When P63/mmc NiSb(10-10) on F-43m InAs(110) is calculated with r2SCAN+rVV10, the closest atomic contact across the interface is 2.51 Å and the interfacial dipole shift is 0.219 eV.
We ran r2SCAN+rVV10 on TiSi$_{2}$(010) (Cmcm) on top of Ir(110) and found that its work of separation (WoS) is 5.24 J/m2, its closest atomic contact across the interface is 2.28 Å and its ΔΦ (film relative to the substrate) is -0.791 eV.
When Cc BiScO3(010) on Fd-3m Ge(110) is calculated with r2SCAN+rVV10, the work of separation (WoS) is 1.35 J/m2, the closest atomic contact across the interface is 1.83 Å and the interfacial dipole shift is -1.08 eV.
We ran r2SCAN+rVV10 with HSE06 band edges on the Pt(001)–Hf-ended SrHfO$_{3}$(101) interface and found that its n-type Schottky barrier height is 3.31 eV.
When Nb(110) on top of CuAl$_{2}$(110) is calculated with r2SCAN+rVV10, the work of separation (WoS) is 3.57 J/m2, the closest atomic contact across the interface is 2.67 Å and the ΔΦ (film relative to the substrate) is 0.249 eV.
We ran r2SCAN+rVV10 on P63/mmc VP(10-10) on Pm-3m SrHg(100) and found that its work of separation (WoS) is 1.59 J/m2, its closest atomic contact across the interface is 2.64 Å and its ΔΦ (film relative to the substrate) is 1.00 eV.
We ran r2SCAN+rVV10 on ZnRh$_{2}$O$_{4}$(100) on top of RbCaF$_{3}$(100) and found that its work of separation (WoS) is 1.07 J/m2, its closest atomic contact across the interface is 2.04 Å and its interfacial dipole shift is 0.687 eV.
We ran r2SCAN+rVV10 with HSE06 band edges on the Cu(111)/Te$_{2}$SO$_{7}$(010) interface (remark: this method failed a lab check: a barrier's change between two metals on one substrate) and found that its n-type Schottky barrier height is 0.334 eV and its p-type Schottky barrier height is 4.49 eV.
When the CoAl(110)–BaO-ended BaZrO$_{3}$(001) interface is calculated with r2SCAN+rVV10 (remark: this method failed a lab check: a work of adhesion's change between two substrates), the interfacial cleavage energy is 0.770 J/m2, the adhesion work (no more than twice the surface energy of the metal) is 0.770 J/m2 and the Young's contact angle is 135 degrees.
We ran a dielectric-dependent hybrid + spin-orbit coupling on the β-Al$_{1.25}$Ga$_{0.75}$O$_{3}$–β-Al$_{0.5}$In$_{0.25}$Ga$_{1.25}$O$_{3}$ heterointerface, strained to β-Ga$_{2}$O$_{3}$ (010) (remark: this method failed a lab check: barrier for holes) and found that its valence band offset E$_{v}$(first layer) − E$_{v}$(second layer) is -0.152 eV.
We ran r2SCAN+rVV10 on ThNi$_{2}$(10$\bar{1}$0) on top of TiC(100) and found that its work of separation (WoS) is 3.41 J/m2, its closest atomic contact across the interface is 1.84 Å and its ΔΦ (film relative to the substrate) is 0.117 eV.
When N$_{5}$Sc$_{6}$ (space group C2/m) is calculated with r2SCAN, the atomic volume is 12.6 Å³/atom.
We ran r2SCAN+rVV10 with HSE06 band edges on Pnma CaTiO3(001) on P21/c Sr2B2O5(001), fit 2 and found that its valence band offset E$_{v}$(film) − E$_{v}$(substrate) is 0.816 eV and its conduction band offset E$_{c}$(film) − E$_{c}$(substrate) is -1.42 eV.
When the NaH(100)/Ge(111) heterojunction, coincidence cell 3 is calculated with r2SCAN+rVV10 with HSE06 band edges, the valence band offset E$_{v}$(film) − E$_{v}$(substrate) is -2.75 eV and the conduction band offset E$_{c}$(film) − E$_{c}$(substrate) is 1.47 eV.
When the Sr$_{2}$Nb$_{2}$O$_{7}$(010)/SrTiO$_{3}$(100) heterojunction, coincidence cell 2 is calculated with r2SCAN+rVV10 with HSE06 band edges, the valence band offset E$_{v}$(film) − E$_{v}$(substrate) is -0.902 eV and the conduction band offset E$_{c}$(film) − E$_{c}$(substrate) is -0.186 eV.
We ran r2SCAN+rVV10 on Sc$_{2}$S$_{3}$(001) on top of CdZnTe$_{2}$(100) [zincblende (110)] and found that its work of separation (WoS) is 0.361 J/m2, its closest atomic contact across the interface is 2.60 Å and its interfacial dipole shift is -0.127 eV.
We ran r2SCAN+rVV10 on P21212 Pd7Se4(010) on F-43m TiPtGe(110) (remark: this method failed a lab check: work of separation) and found that its work of separation (WoS) is 2.73 J/m2.
When Fm-3m Au(100) on P42/mnm MnO2(100) is calculated with r2SCAN+rVV10, the closest atomic contact across the interface is 2.20 Å and the interfacial dipole shift is -2.03 eV.
When t-HfO$_{2}$(101) on top of RbLaO$_{2}$(0001) is calculated with r2SCAN+rVV10, the work of separation (WoS) is 0.273 J/m2, the closest atomic contact across the interface is 3.12 Å and the interfacial dipole shift is 0.695 eV.
When the Mo(110)–ZrSiO$_{4}$(101) interface is calculated with r2SCAN+rVV10 with HSE06 band edges, the n-type Schottky barrier height is 2.23 eV.
We ran r2SCAN+rVV10 on the Ir(001)–Sr-ended SrHfO$_{3}$(101) interface (remark: this method failed a lab check: a work of adhesion's change between two substrates) and found that its interfacial cleavage energy is 1.47 J/m2, its adhesion work (no more than twice the surface energy of the metal) is 1.47 J/m2 and its Young's contact angle is 126 degrees.
When Fm-3m Pd(100) on F-43m HfPdSn(100) is calculated with r2SCAN+rVV10 (remark: this method failed a lab check: work of separation), the work of separation (WoS) is 3.79 J/m2.
When NiAl(111) on top of Ba$_{2}$ZnN$_{2}$(110), coincidence cell 4 is calculated with r2SCAN+rVV10, the closest atomic contact across the interface is 1.87 Å and the interfacial dipole shift is 2.09 eV.
We ran r2SCAN+rVV10 on tetragonal YSi$_{2}$(103) on top of TaAs$_{2}$(10$\bar{1}$) and found that its work of separation (WoS) is 1.19 J/m2, its closest atomic contact across the interface is 2.35 Å and its ΔΦ (film relative to the substrate) is -0.706 eV.